Computed values

[r2SCAN+rVV10//rev-vdW-DF2] CH2CH2I adsorbed on Mo(110) precovered with 1.1 PhMe per nm², 1.75 nm² cell (remark: the same calculation in rev-vdW-DF2 missed its lab check on clean surfaces; an adsorbed state may be short-lived): formation energy E_f with respect to gaseous CH4, HI and H2 = 0.84 eV
[RPBE//rev-vdW-DF2] TiCp2 adsorbed on Si-terminated C49-TiSi2(021) (axes a < c < b) (remark: the same calculation in rev-vdW-DF2 missed its lab check; the surface itself rearranges): formation energy relative to Ti(s), CH4(g) and H2(g) = 11.60 eV